Simulation summary

Compound	Symmetry	System	Method	Cu displacement from the ideal lattice site [Å]
alpha-Ga2O3	R-3c	Cu replacing Ga, neutral defect with 2 unpaired electrons	DFT (r2SCAN)	0.07